Computed values

Mg3Pd4Pb2 [P-3m1]
functional: vdW-DF-cx
D(E) averaged from about 0.2 eV below to about 0.2 eV above EF: 0.305 states/eV per atom

InSn [No. 187]
functional: MS-PBEl
D(E) averaged from about 0.2 eV below to about 0.2 eV above EF: 0.523 states/eV per atom

MoW7 [No. 123]
functional: TPSS
D(E) averaged from about 0.2 eV below to about 0.2 eV above EF: 0.502 states/eV per atom

Ni3Ga [I4/mmm], +1.5% uniaxial strain along [110], other dimensions held
functional: r2SCAN+rVV10+SOC
remark: doubtful: the average over energy may be far from the value at the Fermi level itself, and can even change the other way
D(E) averaged from about 0.2 eV below to about 0.2 eV above EF: 1.317 states/eV per atom

Pt3S2Se2Te2 [No. 156], +3% uniaxial strain along [11-20], other dimensions held
functional: rev-vdW-DF2
remark: doubtful: the k-mesh, or the interpolation on it, may be too coarse
D(E) averaged from about 0.2 eV below to about 0.2 eV above EF: 0.341 states/eV per atom

Si7C [No. 6], +1% biaxial strain in the (100) plane
functional: rSCAN
D(E) averaged from about 0.2 eV below to about 0.2 eV above EF: 0.050 states/eV per atom

PdAl [No. 63]
functional: SG4
D(E) averaged from about 0.2 eV below to about 0.2 eV above EF: 0.374 states/eV per atom
Fermi velocity averaged over the Fermi surface: 7.828 10⁵ m/s

CaLaPd2Pb2 [No. 164]
functional: HISS
D(E) averaged from about 0.2 eV below to about 0.2 eV above EF: 0.372 states/eV per atom